[ωB97M-V//ωB97X-D3(BJ)] gaseous Al(NH2)3, name: triamidoaluminium: change in the cation's energy on relaxing from the neutral's geometry = -0.29 eV
[ωB97M-V//ωB97X-D3(BJ)] gaseous Mo(NH2)⁻, quintet, anion of: amidomolybdenum: electronic energy of the septet relative to the quintet = 0.37 eV
[r²SCAN on r²SCAN+rVV10 geometries] CH2-bridged OSG (SiCOH) with CH2 at 25% of the bridging sites (modeled as Si32C16O48H32), one Kr atom, lowest-energy solute site in one amorphous cell, centred 3.37 Å from the nearest atom of the solute-free host, minimum solute–host separation r(Kr–H) = 3.39 Å (remark: not checked against measurements; the glass is a bond-switching model): solution energy (from the free gas, negative if bound) = -0.10 eV
[transition-state theory on r²SCAN+rVV10] α-cristobalite SiO2(101) with single silanols (one OH per surface Si) at 4.9 per nm², reaction O-Hf(NEtMe)3* → O-HfH(NEtMe)2* + MeN=CHMe (β-hydride elimination; following O-H* + Hf(NEtMe)4 → O-Hf(NEtMe)3* + HNEtMe; the grafted Hf is bonded to one O and one OH of the surface), 1.63 nm² simulation cell (remark: not checked against measurements; the products lie above the transition state; the saddle may be that of another motion): log10 of the rate constant of crossing the barrier in s⁻¹ (100 °C) = -8.2, log10 of the rate constant of crossing the barrier in s⁻¹ (200 °C) = -3.7, log10 of the rate constant of crossing the barrier in s⁻¹ (300 °C) = -0.8, log10 of the rate constant of crossing the barrier in s⁻¹ (400 °C) = 1.2
[r²SCAN molecular dynamics] fluorinated monoclinic HfO2(-111) at a coverage of 18.3 F nm⁻², one impact of a neutral 25 eV H atom, normal incidence, impact parameters 1.14 Å to F (1.0 Å above the surface) and 1.30 Å to Hf (0.5 Å below), slab at 0 K, depth measured from the topmost host atom, positive inward (remark: one trajectory, not a mean): distance from the projectile to its nearest atom (at 5.7 fs) = 1.31 Å, distance from the projectile to its nearest atom (at 6.7 fs) = 1.04 Å, distance from the projectile to its nearest atom (at 14.8 fs) = 1.14 Å, distance from the projectile to its nearest atom (at 25.5 fs) = 1.10 Å, distance from the projectile to its nearest atom (at 30.4 fs) = 0.58 Å, distance from the projectile to its nearest atom (at 34.3 fs) = 1.08 Å
[HSE06] Cl-for-O substitution in the W(110)/a-Al2O3/W(110) stack (excess O: 6.2 nm⁻²), 1.8 Å from the outermost electrode layer at interface 1, site with 1 Al + 3 W nearest neighbours, areal density 8.8×10¹³ cm⁻² (remark: one site in one model; the defect moves or rebonds away from this site; unstable Bader basins): number of Bader electrons that the electrode gains from the defect = 0.68, Bader charge of the Cl atom = -0.72 e
[PW6B95-D3(BJ)//ωB97X-D3(BJ) (ωB97X-V for some structures)] gas-phase reaction Ru(C2H5)Cp(CO)2 + SiH(NH2)3 → RuH(C2H5)(CO)2 + Si(NH2)3(cyclo[CHCHCHCHCH]), second reactant: a molecular model of a hydride on nitride; surface modeled: silicon nitride (remark: not checked against measurements): reaction enthalpy at 298 K = 168.3 kJ/mol
[DD-RSH-CAM] ordered inverse spinel Zn2SnO4 [P4122, tetragonal], Bi at the Zn position (Bi_Zn), 4c Wyckoff site, 4 O neighbors, mean distance 1.99 Å (remark: not converged with the cell's size; spin-orbit coupling matters here, and is left out; the carriers may be the host's own; a charge may not be stable; the host's gap may be too wide): transition level above valence band (+3/+2) = 1.30 eV, transition level below conduction band (+3/+2) = 3.48 eV
[r2SCAN] interstitial Na in amorphous ZrSiO4, net charge +1, Fermi energy at midgap, cell average over ground-state sites (remark: not checked against measurements; a learned potential made the glass): solution energy (against bulk Na) = -2.83 eV, solution energy (against a free Na atom) = -3.90 eV
[transition-state theory with Eckart tunneling on PW6B95-D3(BJ)//ωB97X-D3(BJ)] the gas-phase oxidative addition WCp2 + CH3OH → WH(CH3O)Cp2 (remark: the same calculation in ωB97M-V missed its lab check on rates; needs a change of spin, so may be far slower; may be far slower at low pressure; strong spin-orbit coupling is left out): log10 of the rate constant in cm³ molecule⁻¹ s⁻¹ (100 °C, singlet path, high-pressure limit) = -17.0, log10 of the rate constant in cm³ molecule⁻¹ s⁻¹ (200 °C, singlet path, high-pressure limit) = -16.7, log10 of the rate constant in cm³ molecule⁻¹ s⁻¹ (300 °C, singlet path, high-pressure limit) = -16.4, log10 of the rate constant in cm³ molecule⁻¹ s⁻¹ (400 °C, singlet path, high-pressure limit) = -16.2
[r²SCAN+rVV10] t-Hf0.5Zr0.5O2 (101) slab in vacuum (P42/nmc, 6 cation layers), indexed on a 3.6 × 3.6 × 5.2 Å cell, Hf and Zr in alternate planes, bare, doped with 2 Y for Hf and 1 O vacancy per 45 Å² cell, dopants in the second cation layer (remark: not checked against measurements; the k-mesh can miss a band edge): ionisation energy (face near the dopants) = 6.02 eV, ionisation energy (far face) = 7.15 eV, electron affinity (face near the dopants) = 1.99 eV, electron affinity (far face) = 3.12 eV, computed band gap (counting any surface states) = 4.03 eV
[RPBE ΔSCF on r²SCAN+rVV10 geometries] bare NiAl(110) surface, C atom (bonded to 3 H and Si; one of 2 alike) of intact adsorbed SiMe2(NMe2)2, surface concentration Γ = 1.08 nm⁻² (remark: its lab check passed, but had no case like this; the hole is probably overscreened in this small cell): core-level C 1s binding energy (from the Fermi level, calibrated to one measured line) = 285.01 eV